Calculated properties

| Compound | Symmetry | Method | net magnetic moment μ [μ_B/atom] |
|---|---|---|---|
| Y2Co2Ga | P4/mbm | DFT (LDA) | 0.08 |